First-principles data

crystal	space group	case	functional	remark	result
otherwise hydrogen-saturated 2×1 silicon (001) surface	-	band of the Ge-Cl stretch of Cl bonded to Ge (one mode per cell) at the reacting site after the step SiH3Cl(g) → SiH3* + Cl* (at neighbouring atoms of two dimers in one row (bare Ge and bare Ge)), 2.4 nm² surface cell	DFT-PBEsol	the product may have lower forms	harmonic wavenumber 366 cm-1
α-cristobalite SiO2(101) with 4.9 single silanols per nm²	-	band of the bend of OH bonded to Si (mixed with the motion of the slab's own bonds; Si-O stretch of OH bonded to Si; 2 modes per cell) at the reacting site before the step O-H* + RuCp2 → O-Ru(C5H5)* + CpH, 1.6 nm² cell	r2SCAN+rVV10	such values missed their lab check in r2SCAN+rVV10	harmonic wavenumber (intensity-weighted mean) 982 cm-1; harmonic wavenumber with D in place of H 770 cm-1
β-Si3N4(0001) with surface densities of 6.0 nm⁻² for NH2 and 6.0 nm⁻² for NH	-	band of the bend of NH bonded to two Si (the 3rd highest in wavenumber of 3 such; one mode per cell) at the reacting site after the step N-H* + SiMe3Cl → N-SiMe2Cl* + CH4, 1.5 nm² surface cell	rev-vdW-DF2	such values missed their lab check in r2SCAN+rVV10; the product may have lower forms	harmonic wavenumber 917 cm-1
4H-SiC	P63mc	Si(C)-H(i) complex, 4H polytype, charge -1, Cs symmetry, local vibrational mode: the 2nd highest of 3	DFT-r2SCAN	-	harmonic wavenumber 1461 cm-1; harmonic wavenumber (D in place of the defect's H) 1076 cm-1
c-In2O3	-	V(O)-H(i) complex, charge +1, C1 symmetry, local vibrational mode: the 2nd highest of 3	HSE06 at r2SCAN's lattice	the H fills the vacancy	harmonic wavenumber 800 cm-1
wurtzite GaN	-	point defect N(i), charge -1, Cs symmetry, local vibrational mode: the 2nd highest of 5, mostly of atoms other than the defect's N	PBEsol at r2SCAN's lattice	-	harmonic wavenumber 892 cm-1
hydroxylated (-111) surface of monoclinic HfO2 with 2.3 terminal OH/nm² and 2.3 bridging OH/nm²	-	band of the Hf-O stretch of OH bonded to two Hf (mixed with the skeletal bend at Hf bonded to three Br and three O; one mode per cell) at the reacting site after the step O-H* + HfBr4 → O-HfBr3* + HBr, 1.3 nm² surface cell	DFT-PBEsol	such values missed their lab check in r2SCAN+rVV10; the product may have lower forms; less sure, as it couples to atoms that were held	harmonic wavenumber 424 cm-1
diamond-cubic Ge	Fd-3m	N on Ge's site next to P on Ge's site, at the measured lattice, charge 0, C3v symmetry, local vibrational mode: the highest of 3, 2-fold degenerate	RPBE	-	harmonic wavenumber (64-site cell, one k-point) 573 cm-1
gaseous GaCl2	-	name: gallium dichloride	ωB97X-D3(BJ)	-	harmonic wavenumber (mode 1 of 3 in ascending order) 120 cm-1; harmonic wavenumber (mode 2 of 3 in ascending order) 387 cm-1; harmonic wavenumber (mode 3 of 3 in ascending order) 432 cm-1
α-Al2O3	-	Zr(Al)-H(i) complex, charge 0, C3 symmetry, local vibrational mode: the highest of 2, mainly a stretch of Zr-H	HSE06 at r2SCAN's lattice	-	harmonic wavenumber 2301 cm-1
gaseous InCl2	-	name: indium dichloride	ωB97X-D3(BJ)	-	harmonic wavenumber (mode 1 of 3 in ascending order) 89 cm-1; harmonic wavenumber (mode 2 of 3 in ascending order) 342 cm-1; harmonic wavenumber (mode 3 of 3 in ascending order) 369 cm-1